the reaction CHCHCHCHCHO* → CHCCHCHCHO* + H* on Mo(110) by optB88-vdW//rev-vdW-DF2 (remark: the same calculation in rev-vdW-DF2 missed its lab check) → energy barrier for the surface reaction from the adsorbed initial state 0.38 eV